DFT results

[GGA-PBEsol] Ca3LaSe4 (calcium lanthanum selenide) (#65): density of states within about 0.2 eV of the Fermi energy = 0.263 states/eV per atom
[GGA-PBEsol] NbRuO4 (niobium ruthenium oxide) (#65), same cell size and shape as NbGeO4: calculated VBM–CBM gap = 0.00 eV
[GGA-PBEsol] MnZrF6 (R-3): net magnetic moment μ = 0.62 μB per atom
[Stillinger-Weber (force field)] Cd6SSeTe4 (#156): c44 = 21.48 GPa, Voigt-Reuss-Hill Poisson ratio ν_VRH = 0.286, isotropic aggregate V_P = 3.691 km s⁻¹, polycrystalline shear wave velocity = 2.021 km s⁻¹, Debye temperature (elastic) = 213.0 K
[HSE] VMn2GaO6 (R3), +1.6% biaxial strain in the (0001) plane, other dimensions held: maximum local spin moment = 4.271 Bohr magnetons
[HSE] NaScAs2O7 (C2): V/N = 13.2 Å³/atom
[r²SCAN] LiAgCu4Ga2S8 (#38), biaxial ε_∥ = -2%, (010) plane: density of states within about 0.4 eV of the Fermi energy = 0.623 states/eV per atom, strain energy E_s = 4.764 meV atom⁻¹, average of the two in-plane principal stresses (tension taken as positive) = -2.064 GPa
[GGA-PBEsol] IrPt2PdSi4 (iridium platinum palladium silicide) (#6), biaxial ε_∥ = -1%, (010) plane: V/N = 14.5 Å³/atom
[r²SCAN] intermetallic PtCu6In (#187): ΔH_f = -0.07 eV per atom
[WC] Ba3BiO (barium bismuth oxide) (#221): V/N = 31.2 Å³/atom
[TM] Zr3S2Se2Te2 (P3m1), P3m1 order with 17% unlike pairs: density of states within about 0.4 eV of the Fermi energy = 0.293 states/eV per atom
[HSE] intermetallic Fe7Co2Al3 (#71), ordered Immm structure with 33% unlike-atom pairs: calculated VBM–CBM gap = 0.00 eV
[r2SCAN0] ordered Hf0.25Ti0.75S2 (#166): calculated VBM–CBM gap = 1.63 eV
[PBEsol+SOC] L12 TiCo3 (#221): density of states within about 0.2 eV of the Fermi energy = 1.398 states/eV per atom, maximum local spin moment = 0.895 Bohr magnetons, maximum absolute site-resolved orbital moment m_orb = 0.046 Bohr magnetons
[rev-vdW-DF2] V2MoSe2Te4 (#156), same cell size and shape as Nb2MoSe2Te4: net magnetic moment μ = 0.19 μB per atom
[MEAM (force field)] intermetallic V5Co (#65), biaxial ε_∥ = +1.5%, (001) plane: V/N = 13.2 Å³/atom
[GGA-PBEsol] Mo2IrGe2 (molybdenum iridium germanide) (#127): ΔH_f = 0.02 eV per atom
[HSE06+D3] thiourea (CH4N2S) (#62), uniaxial strain ε = +1.2% along [001]: calculated VBM–CBM gap = 4.62 eV
[WC] intermetallic Ir3Au5 (#123): density of states within about 0.2 eV of the Fermi energy = 1.276 states/eV per atom
[GGA-PBEsol] InAlS3 (R3c): incompressibility = 88 GPa
[rMS-RPBEl] intermetallic Au3Mg4 (#139), under biaxial strain of +3.6% in the (110) plane, other dimensions fixed: density of states within about 0.2 eV of the Fermi energy = 0.321 states/eV per atom
[GGA-PBEsol] ordered Mg0.25Zn0.75Se0.25Te0.75 (#156), same cell size and shape as MgCd3SeTe3: average nearest-neighbour interatomic distance = 2.706 Å, avg. NN distance at the Zn site (4 neighbors) = 2.730 Å
[r²SCAN] ordered AgGaSe0.25S0.25Te1.5 (#6) (remark: doubtful: it includes the strain energy of another functional's geometry): ΔH_f = -0.16 eV per atom
[r2SCAN+D3(BJ)] NS2 (#204): Voigt–Reuss–Hill shear modulus = 7.48 GPa, VRH-averaged elastic modulus E = 19.25 GPa, c11 = 26.79 GPa, c12 = 9.18 GPa, c44 = 6.71 GPa